Computed values

Compound, System, Theory, Remark, Mean initial-state O 1s binding-energy shift (relative to the same atoms without the defect) [eV]
a-InGaZnO4 (cooling rate 270 K/ps), "13 non-hydroxyl O atoms (those within 4 Å of the defect) at interstitial H (charge -1; as a hydroxyl; nearest metals Ga at 2.4 Å, In at 2.6 Å, In at 2.6 Å, Zn at 3.0 Å and Ga at 3.2 Å)", DFT (r2SCAN), "not checked against measurements; a learned potential made the glass; it may ionize in a larger cell; metals trap two of the electrons, and in HSE06 such forms are almost never as stable as charge +1; includes a lasting rearrangement of the glass; without the cell's charged background, about 0.2 eV higher per unit of positive charge", 0.08